DFT results

non-crystalline InGaZnO4, In atom (bonded to 5 O; 3.88 Å from the defect) at an O vacancy (charge 0; the missing O was bonded to 1 Ga and 3 Zn; nearest metals Zn at 1.7 Å, Zn at 1.8 Å, Ga at 1.8 Å, Zn at 2.6 Å and In at 3.4 Å) | r2SCAN (remark: not checked against measurements; a learned potential made the glass; with the core hole its sign may differ) | initial-state In 1s binding-energy shift (relative to its element's mean in the defect-free film): 0.35 eV | initial-state In 1s binding-energy shift (relative to the same atom without the defect): 0.04 eV